Calculated properties

Within r2SCAN+rVV10, BaSc2Se4 (space group Cmcm) is found to have a Ba 5p PDOS per atom integrated over occupied states of 6.0, a centroid of the occupied Ba 5p PDOS (E_VBM = 0) of -12.42 eV, a Sc 3d PDOS per atom integrated over occupied states of 1.6, a Se 4p PDOS per atom integrated over occupied states of 4.9 and a centroid of the occupied Se 4p PDOS (E_VBM = 0) of -2.22 eV. Within r2SCAN+rVV10 shifted to the HSE06 gap, the calcium lanthanum selenide CaLa2Se4 (space group Fd-3m, no. 227) is found to have a threshold energy for direct absorption of 10 per micrometer of 3.37 eV, an α at 589 nm (direct transitions only) of 0.00 per μm and an ideal solar conversion efficiency of a 0.5 micron thick PV cell without phonon-assisted absorption of 2.9 %.